{"formula": "monoclinic In2Ga3Sb5 (indium gallium antimonide)", "sg": "Cm, No. 8", "case": "neutral vacancy on the In sublattice (site 2 of 2), periodic cell with 30 atoms", "xc": "GGA-PBE", "mean outward displacement of first-shell atoms from the defect site [Å]": -0.476, "maximum host-atom displacement Δr_max [Å]": 0.546}